Simulation summary

- amorphous SiO2 surface bearing 4.1 OH groups per nm², reaction O-H* + SiH2(NEt2)2 → O-SiH2(NEt2)* + HNEt2 (SiH2(NEt2)2 = bis(diethylamino)silane) at a full inhibitor layer of (dimethylamino)trimethylsilane (bound by SiMe3(NMe2) + H* → SiC3H9* + C2H7N; 2.8 per nm²), less one molecule per cell,, surface cell area 1.45 nm²: optB88-vdW//r2SCAN+rVV10 (remark: not checked against measurements; one patch of a glass that a learned potential made; the slab has a lower form) apparent activation energy relative to the separated reactants -0.48 eV, surface reaction barrier starting from the adsorbed state 0.53 eV, shift of the transition-state energy by the inhibitor, inhibited less uninhibited surface, each at its best site 0.72 eV, energy change of reaction from isolated reactants to adsorbed products -1.32 eV, ΔEr for non-interacting reactants going to non-interacting products -0.75 eV
- clean (110) facet of Mo, reaction MoO2Cl2 → MoO2Cl* + Cl* at a full inhibitor layer of 1,3-dimethylimidazol-2-ylidene (bound by IMe → C5H7N2* + ½ H2; 2.6 per nm²), surface cell area 1.54 nm²: optB88-vdW//r2SCAN+rVV10 (remark: not checked against measurements; an unconfirmed saddle; the inhibitors move aside, over an unknown barrier) apparent activation energy relative to the separated reactants -1.36 eV, surface reaction barrier starting from the adsorbed state 0.17 eV
- amorphous TiO2 surface bearing 4.1 OH groups per nm², reaction O-H* + MoO2Cl2 → O-MoO2Cl* + HCl at a full inhibitor layer of butanethiol (bound by BuSH + OH* → C4H9S* + H2O; 2.7 per nm²), less one molecule per cell,, surface cell area 1.46 nm²: HSE06-D3(BJ)//r2SCAN+rVV10 (remark: not checked against measurements; one patch of a glass that a learned potential made) apparent activation energy relative to the separated reactants -0.45 eV, surface reaction barrier starting from the adsorbed state 1.05 eV, shift of the transition-state energy by the inhibitor, inhibited less uninhibited surface, each at its best site 0.62 eV, energy change of reaction from isolated reactants to adsorbed products -0.78 eV, ΔEr for non-interacting reactants going to non-interacting products -0.54 eV
- clean (100) surface of TiN, reaction HfCl4 → HfCl3* + Cl* at a full inhibitor layer of aniline (bound by aniline → C6H6N* + ½ H2; 4.5 per nm²), surface cell area 1.78 nm²: optB88-vdW//r2SCAN+rVV10 (remark: not checked against measurements; from a constrained structure, not a true saddle; the inhibitors move aside, over an unknown barrier) apparent activation energy relative to the separated reactants 1.08 eV, surface reaction barrier starting from the adsorbed state 1.51 eV, shift of the transition-state energy by the inhibitor, inhibited less uninhibited surface, each at its best site 2.92 eV
- clean (0001) facet of Ru, reaction HfCp2Me2 → C12H15Hf* + H* (by C-H scission; HfCp2Me2 = bis(cyclopentadienyl)dimethylhafnium) at a full inhibitor layer of pyridine (bound by pyridine → pyridine*; 2.5 per nm²), surface cell area 1.57 nm²: optB88-vdW//r2SCAN+rVV10 (remark: not checked against measurements; the inhibitors move aside, over an unknown barrier) apparent activation energy relative to the separated reactants 1.05 eV, surface reaction barrier starting from the adsorbed state 1.95 eV, shift of the transition-state energy by the inhibitor, inhibited less uninhibited surface, each at its best site 2.02 eV, energy change of reaction from isolated reactants to adsorbed products 0.05 eV
- Si36F8O68 model of FSG (SiOF) containing 7 atom % F, reaction Si-F + NH3 → Si-NH2 + HF of one molecule with one Si-F bond, at one 1.58 Å bond picked for a low transition state, with the attacked Si bonded to F at 1.58, O at 1.60, O at 1.61 and O at 1.62 Å, and the leaving F to Si at 1.58 Å, the 2nd of 2 such: PBE0-D3(BJ) on r2SCAN+rVV10 geometries (remark: barely checked against measurements; the glass is a bond-switching model; other bonds change too; probably about 0.2 eV too low, to judge by coupled cluster on molecules; the highest of 2 saddles) ΔE‡ (relative to the separated gas molecule and glass) 0.56 eV, ΔE‡ relative to the molecule's lowest minimum beside the bond 1.02 eV
- borosilicate glass with four B to 15 Si (modelled as Si30B8O72), reaction B-O + NH3 → B-NH2 + H-O of one molecule with one B-O bond, at one 1.36 Å bond picked as typical, with the attacked B bonded to 3 O, and the leaving O to 1 B and 1 Si at an angle of 145° to the bond: rev-vdW-DF2 on r2SCAN+rVV10 geometries (remark: barely checked against measurements; the glass is a bond-switching model; probably about 0.2 eV too low, to judge by coupled cluster on molecules) ΔE‡ (relative to the separated gas molecule and glass) 0.79 eV
- amorphous Si3N4 with 4.3 NH2 and 4.3 NH per nm², reaction [C4H8O]* + Ru(chd)(CO)3 → [C4H8O]Ru(chd)(CO)2* + CO (Ru(chd)(CO)3 = tricarbonyl(1,3-cyclohexadiene)ruthenium) at a full inhibitor layer of butanal (bound by butanal → C4H8O*; 0.9 per nm²), 1.16 nm² cell: HSE06-D3(BJ)//r2SCAN+rVV10 (remark: not checked against measurements; a structure isn't fully relaxed; from a constrained structure, not a true saddle; its edge-sharing tetrahedra may be unusually reactive; one patch of a glass that a learned potential made; the slab has a lower form) apparent activation energy relative to the separated reactants 3.49 eV, surface reaction barrier starting from the adsorbed state 4.39 eV
- clean (110) facet of W, reaction ZrCp(NMe2)3 → C11H22N3Zr* + H* (by C-H scission; ZrCp(NMe2)3 = (cyclopentadienyl)tris(dimethylamido)zirconium) at a full inhibitor layer of aniline (bound by aniline → C6H6N* + ½ H2; 2.0 per nm²), less one molecule per cell,, surface cell area 1.48 nm²: rev-vdW-DF2//r2SCAN+rVV10 (remark: not checked against measurements) apparent activation energy relative to the separated reactants -0.97 eV, surface reaction barrier starting from the adsorbed state 0.27 eV, shift of the transition-state energy by the inhibitor, inhibited less uninhibited surface, each at its best site 1.99 eV, energy change of reaction from isolated reactants to adsorbed products -2.11 eV
- amorphous Al2O3 surface bearing 7.2 OH groups per nm², reaction Ru(tmm)(CO)3 → Ru(tmm)(CO)2* + CO (Ru(tmm)(CO)3 = tricarbonyl(trimethylenemethane)ruthenium) at a full inhibitor layer of acetylacetone (enol) (bound by Hacac + OH* → C5H7O2* + H2O; 3.6 per nm²), less one molecule per cell,, surface cell area 1.11 nm²: ωB97M-V//r2SCAN+rVV10 (remark: not checked against measurements; an unconfirmed saddle; one patch of a glass that a learned potential made; the slab has a lower form) apparent activation energy relative to the separated reactants 1.38 eV, surface reaction barrier starting from the adsorbed state 1.90 eV, shift of the transition-state energy by the inhibitor, inhibited less uninhibited surface, each at its best site 0.67 eV
- clean (111) facet of Cu, reaction Hf(NMe2)4 → C8H23HfN4* + H* (by C-H scission; Hf(NMe2)4 = tetrakis(dimethylamido)hafnium) at a full inhibitor layer of benzenethiol (bound by PhSH → C6H5S* + ½ H2; 5.4 per nm²), less one molecule per cell,, surface cell area 1.48 nm²: r2SCAN+rVV10 (remark: not checked against measurements; a higher saddle may lie on the way; a surface atom is drawn up, over an unknown barrier; an unconfirmed saddle; the inhibitors move aside, over an unknown barrier) apparent activation energy relative to the separated reactants 2.15 eV, surface reaction barrier starting from the adsorbed state 2.82 eV
- H-free amorphous silicon oxycarbide with 9 at.% C (Si42C10O64 model), reaction Si-C + H2 → Si-H + H-C of one molecule with one Si-C bond, scission of one typical 1.92 Å bond, first shell of attacked Si: 2 O + 2 C, of departing C: 4 Si, Si–C–Si angles involving this bond 100°, 110° and 113°: r2SCAN+rVV10 (remark: barely checked against measurements; the glass is a bond-switching model; other bonds change too; probably about 0.2 eV too low, to judge by coupled cluster on molecules) ΔE‡ (relative to the separated gas molecule and glass) 3.03 eV, ΔE‡ relative to the molecule's lowest minimum beside the bond 1.57 eV